DFT results

| crystal | symmetry | method | result |
|---|---|---|---|
| LaMnO4 | I41/amd, #141 | r2SCAN+U | La 5d electron count per atom (filled states) 1.1; occupied La 5d band center relative to the valence band maximum -3.51 eV; La 4f electron count per atom (filled states) 0.2; occupied La 4f band center relative to the valence band maximum -2.54 eV; Mn 3d electron count per atom (filled states) 4.8; occupied Mn 3d band center relative to the valence band maximum -4.37 eV |
| Na4ThSe4 | C2/m, #12 | r2SCAN+rVV10 | Th 6d electron count per atom (filled states) 2.3; Th 5f electron count per atom (filled states) 0.6; occupied Th 5f band center relative to the valence band maximum -0.81 eV; Se 4p electron count per atom (filled states) 5.0; occupied Se 4p band center relative to the valence band maximum -1.19 eV |